Simulation summary

RbPaSe2Cl [P21/m]
functional: r2SCAN+rVV10
effective mass of electrons: 18.00 m_0

Rb2HgV2O7 [R-3m]
functional: DFT-r2SCAN
effective mass of electrons: 2.00 m_0